Simulation summary

Crystal	System	Functional	Remark	Result
the reaction cyclo[C(CH2CH3)CH(O)CHCHCHCH]* + O* → cyclo[C(CH2CH2)CH(O)CHCHCHCH]* + OH* on Ru(10-11)	-	optB88-vdW//rev-vdW-DF2	not checked against measurements	ΔrE for separately adsorbed species 0.33 eV
the reaction Al(CH3)3Cl* → Al(CH3)2Cl* + CH3* on W(110)	-	RPBE//rev-vdW-DF2	this method puts whole depositions too far uphill; a bond is so stretched that an adsorbate may be little more than its pieces	ΔrE for separately adsorbed species -0.40 eV
the reaction NH3* + Cl* → NH2* + HCl* on Rh(111)	-	rev-vdW-DF2	not checked against measurements	ΔrE for separately adsorbed species 1.65 eV
CF2O* dissociation to CF2* + O* at the (111) surface of copper	-	optB88-vdW//rev-vdW-DF2	not checked against measurements	ΔrE for separately adsorbed species 1.27 eV
CH3F* dissociation to CH3* + F* at the (111) surface of molybdenum	-	rev-vdW-DF2	not checked against measurements	ΔrE for separately adsorbed species -2.17 eV
surface reaction Ti(CH2)Cl3_ads → TiCl3_ads + CH2_ads on C54 TiSi2(111), Si termination	-	RPBE//rev-vdW-DF2	this method puts whole depositions too far uphill	ΔrE for separately adsorbed species -0.13 eV
amorphous SiO2 with 4.1 OH per 100 Å² of surface	reaction O-H* + Mo(PhEt)2 → O-Mo(PhEt)(PhEt·H)* (Mo(PhEt)2 = bis(ethylbenzene)molybdenum) at a full inhibitor layer of acetic acid (bound by AcOH + OH* → C2H3O2* + H2O; 3.4 per nm²), less one molecule per cell,, 1.45 nm² cell	rev-vdW-DF2//r2SCAN+rVV10	not checked against measurements; one patch of a glass that a learned potential made; the slab has a lower form	final-state energy with products adsorbed, relative to reactants at infinite separation 0.75 eV
surface reaction NH* + O* → OH* + N* on the Si-terminated NbSi2(10-12) surface	-	r2SCAN+rVV10//rev-vdW-DF2	not checked against measurements; the surface itself rearranges	ΔrE for separately adsorbed species 0.83 eV
step c-[C(CH3)(SiI2)CHCHCHCH](ad) → c-[C(CH3)(SiI)CHCHCHCH](ad) + I(ad) on the Si-terminated (011) facet of PtSi (b < a < c)	-	rev-vdW-DF2	not checked against measurements	ΔrE for separately adsorbed species -0.16 eV
H-terminated Si(100)-(2×1), one H per dimer atom	etch step (*Si)SiF3 + F(g) → *Si• + SiF4(g) (F• breaking the last Si-Si back bond; once the site has reacted with 2 HF), 1.18 nm² cell	rev-vdW-DF2//r2SCAN+rVV10	not checked against measurements; its electronic state is in doubt	ΔE from separated reactants to adsorbed products, prior to desorption -4.57 eV; desorption energy (E_des) of the gas-phase product 0.25 eV
the reaction CNH* → CN* + H* on Si-terminated tetragonal WSi2(112)	-	r2SCAN+rVV10//rev-vdW-DF2	not checked against measurements; the surface itself rearranges	ΔrE for separately adsorbed species -0.23 eV
amorphous Si3N4 with surface densities of 4.3 NH2 and 4.3 NH per nm²	reaction NMe3 → C3H9N* (in which the surface's N-Si bond parts; NMe3 = trimethylamine), 1.16 nm² cell	ωB97M-V//r2SCAN+rVV10	not checked against measurements; its edge-sharing tetrahedra may be unusually reactive; one patch of a glass that a learned potential made; other bonds change too; the slab has a lower form	final-state energy with products adsorbed, relative to reactants at infinite separation -0.48 eV
amorphous Al2O3 with 7.2 OH per 100 Å² of surface	reaction [C6H5O]* + MoO2Cl2 → Cl* + [C6H5O]MoO2Cl at a full inhibitor layer of phenol (bound by phenol + OH* → C6H5O* + H2O; 3.6 per nm²), 1.11 nm² cell	rev-vdW-DF2//r2SCAN+rVV10	not checked against measurements; one patch of a glass that a learned potential made; the slab has a lower form	reaction energy to the fully separated products, referenced to the separated reactants 0.48 eV
amorphous HfO2 with 6.7 OH per 100 Å² of surface	reaction [C6H13S]* + HfCl4 → Cl* + [C6H13S]HfCl3 at a full inhibitor layer of hexanethiol (bound by HexSH + OH* → C6H13S* + H2O; 4.2 per nm²), 1.19 nm² cell	r2SCAN+rVV10	not checked against measurements; in the adsorbed product the ligand only bridges to the surface; one patch of a glass that a learned potential made; other bonds change too	final-state energy with products adsorbed, relative to reactants at infinite separation -0.51 eV